Q: What does DD-PBE0 on HSE06 geometries give for a Rh interstitial in 4H-SiC (4H polytype, charge +1, spin 1, about C3v symmetry, nucleus: C with 4 Si at 1.87 to 1.99 Å and 1 Rh at 2.32 Å, 2.32 Å from the atom with the most spin, mean of 3 alike) (remark: the ground state is unsure)?
A: The isotropic ¹³C hyperfine coupling constant is 26.1 MHz, the b(¹³C) (where A∥ = a + 2b) is 4.72 MHz and the site spin magnetisation (Voronoi-cell integration) is 0.090 electrons.

Q: What does PBEsol on HSE06 geometries give for Ag at a substitutional site in diamond (C) (charge +2, spin 1/2, about C3v symmetry, nucleus: C with 4 C at 1.52 to 1.55 Å, 2.25 Å from the atom with the most spin, mean of 3 alike)?
A: The isotropic ¹³C hyperfine coupling constant is 31.6 MHz, the b(¹³C) (where A∥ = a + 2b) is 5.11 MHz and the site spin magnetisation (Voronoi-cell integration) is 0.040 electrons.